{"compound": "EtCp adsorbed on Mo(110)", "method": "rev-vdW-DF2", "smallest bond length between C of the adsorbate and Mo of the surface [Å]": 2.23, "longest C–C bond in the adsorbed species [Å]": 1.54}